First-principles data

## monoclinic Pt<sub>3</sub>NiSi<sub>4</sub> (Pm), under biaxial strain of -2% in the (010) plane
LAK results
density of electronic states g(E) within roughly 0.2 eV on either side of the Fermi level: 0.242 states/eV per atom

## rhombohedral IrCo (R-3m), +1.6% [11-20] uniaxial strain
r2SCAN+rVV10 results
remark: not the ground state
density of electronic states g(E) within roughly 0.2 eV on either side of the Fermi level: 1.117 states/eV per atom
average electron speed at the Fermi level: 3.978 10⁵ m/s
spin polarization near the Fermi level: -48.88 %
highest spin magnetic moment among all atomic sites: 2.119 μ_B

## LuFeBC (P4mm)
r2SCAN results
density of electronic states g(E) within roughly 0.2 eV on either side of the Fermi level: 0.465 states/eV per atom
spin polarization near the Fermi level: -42.30 %
highest spin magnetic moment among all atomic sites: 1.852 μ_B

## hexagonal Ru<sub>3</sub>Ni (P-6m2), under biaxial strain of +2% in the (0001) plane
PBEsol results
density of electronic states g(E) within roughly 0.2 eV on either side of the Fermi level: 0.979 states/eV per atom
average electron speed at the Fermi level: 4.090 10⁵ m/s
ΔE vs. the undeformed cell: 19.19 meV/atom
average in-plane normal stress (+ tensile, − compressive): 11.63 GPa

## ZnPtP2 (R3m)
MS2 results
density of electronic states g(E) within roughly 0.2 eV on either side of the Fermi level: 0.427 states/eV per atom
average electron speed at the Fermi level: 6.541 10⁵ m/s

## hexagonal Ni<sub>2</sub>CuSn (P-6m2)
PBE results
density of electronic states g(E) within roughly 0.2 eV on either side of the Fermi level: 0.589 states/eV per atom
C<sub>11</sub>: 110.3 GPa
C<sub>12</sub>: 125.9 GPa
C<sub>13</sub>: 96.69 GPa
C<sub>33</sub>: 174.9 GPa
C<sub>44</sub>: 41.52 GPa

## trigonal TiTa (P3m1)
PW91 results
density of electronic states g(E) within roughly 0.2 eV on either side of the Fermi level: 1.453 states/eV per atom

## orthorhombic Pt<sub>3</sub>Ge<sub>3</sub>BC (Amm2)
TPSS results
remark: doubtful
density of electronic states g(E) within roughly 0.2 eV on either side of the Fermi level: 0.361 states/eV per atom

## trigonal Cd<sub>2</sub>SnSe<sub>2</sub>Te (P3m1)
PBE results
density of electronic states g(E) within roughly 0.2 eV on either side of the Fermi level: 0.132 states/eV per atom

## tetragonal SbO<sub>2</sub> (I4<sub>1</sub>/amd)
PW91 results
density of electronic states g(E) within roughly 0.2 eV on either side of the Fermi level: 0.220 states/eV per atom
ΔE (vs. C2/c phase): 143.1 meV/atom

## trigonal YAl<sub>2</sub>Ge<sub>2</sub> (P-3m1)
LDA results
density of electronic states g(E) within roughly 0.2 eV on either side of the Fermi level: 0.311 states/eV per atom

## CrSi2-type HfSn<sub>2</sub>, ε<sub>biax</sub> = +2.4% in the (0001) plane, all other strains zero
r2SCAN+SOC results
density of electronic states g(E) within roughly 0.2 eV on either side of the Fermi level: 0.414 states/eV per atom
average in-plane normal stress (+ tensile, − compressive): 5.036 GPa

## trigonal TiNiAl<sub>2</sub> (P3m1)
r2SCAN results
remark: doubtful
density of electronic states g(E) within roughly 0.2 eV on either side of the Fermi level: 0.474 states/eV per atom

## tetragonal ordered Ta<sub>0.5</sub>Nb<sub>0.5</sub>Ir (P4/mmm), under biaxial strain of +1.6% in the (001) plane
PBE results
density of electronic states g(E) within roughly 0.2 eV on either side of the Fermi level: 0.800 states/eV per atom

## Hg2SeTe (R-3m), at 0.5 GPa
revPBE results
density of electronic states g(E) within roughly 0.2 eV on either side of the Fermi level: 0.594 states/eV per atom
average electron speed at the Fermi level: 6.075 10⁵ m/s

## trigonal NbMoSSe<sub>3</sub> (P3m1), under biaxial strain of +1% in the (0001) plane
rev-vdW-DF2 results
density of electronic states g(E) within roughly 0.2 eV on either side of the Fermi level: 0.472 states/eV per atom
ΔE vs. the undeformed cell: 2.455 meV/atom
average in-plane normal stress (+ tensile, − compressive): 2.024 GPa

## Ir2PtNiSi4 (Amm2)
PBEsol results
density of electronic states g(E) within roughly 0.2 eV on either side of the Fermi level: 0.281 states/eV per atom

## orthorhombic ordered NiGe<sub>0.5</sub>Si<sub>0.5</sub> (Pmn2<sub>1</sub>), in the unit cell of Pd<sub>2</sub>GeSi
PBEsol results
remark: doubtful
density of electronic states g(E) within roughly 0.2 eV on either side of the Fermi level: 0.385 states/eV per atom

## Zn3P2 (Pn-3m)
LDA results
density of electronic states g(E) within roughly 0.2 eV on either side of the Fermi level: 0.150 states/eV per atom

## trigonal IrCuAl (P3m1)
r2SCAN results
density of electronic states g(E) within roughly 0.2 eV on either side of the Fermi level: 0.406 states/eV per atom
average electron speed at the Fermi level: 6.020 10⁵ m/s

## cubic ScInGe (F-43m)
r2SCAN results
density of electronic states g(E) within roughly 0.2 eV on either side of the Fermi level: 0.884 states/eV per atom
average electron speed at the Fermi level: 4.607 10⁵ m/s

## VGe2Bi (R3m)
r2SCAN+rVV10 results
density of electronic states g(E) within roughly 0.2 eV on either side of the Fermi level: 0.334 states/eV per atom
average electron speed at the Fermi level: 4.919 10⁵ m/s
spin polarization near the Fermi level: -53.24 %
highest spin magnetic moment among all atomic sites: 1.757 μ_B

## monoclinic Na<sub>6</sub>ZnGe<sub>2</sub> (C2/m), in the unit cell of Na<sub>6</sub>ZnSn<sub>2</sub>
PBEsol results
density of electronic states g(E) within roughly 0.2 eV on either side of the Fermi level: 0.109 states/eV per atom

## rhombohedral Mg<sub>2</sub>Zn (R32)
revTPSS results
density of electronic states g(E) within roughly 0.2 eV on either side of the Fermi level: 0.321 states/eV per atom